Calculated properties

Formula, Symmetry, Method, Average volume per atom [Å³/atom]
LaYNi2Te5, P21/m, r²SCAN+rVV10, 26.5
CrVTe4, P2/m, r²SCAN+rVV10, 26.0
Co2CuGe3, Pnma, r2SCAN, 13.5
Hf2Mn3Co, R-3m, r2SCAN, 15.3
Os3O5(OH), Pmn2_1, r2SCAN, 9.9
Y2O2Se, I4/mmm, r²SCAN+rVV10, 17.4
Nb3CrFe2C, Fd-3m, r2SCAN, 13.6
CaAs2, P2_1/m, r2SCAN, 23.1